Calculated properties

GGA-PBE gives Ni$_{3}$PdGe$_{2}$Si$_{2}$ (Pm, monoclinic) a volume of 13.7 Å³ per atom.
GGA-PBE predicts that a sheet of SnPtTe4 has an electron affinity of 4.08 eV.
GGA-PBEsol predicts that GaB4N5 (R3m) (+2% biaxial strain in the (10-10) plane, other dimensions held) has a calculated band gap of 1.99 eV.
PET-OMAD-S (machine-learned potential) predicts that GaAlAsSb (R3m) (+0.5% uniaxial strain along [0001]) has an energy relative to the unstrained cell of 0.194 meV/atom and a uniaxial stress, positive in tension of 0.486 GPa.